DFT results

CdAsTe3 (C2/m), -3% biaxial strain in the (001) plane; rev-vdW-DF2; N(E) within ~0.2 eV of E_F: 0.287 states/eV per atom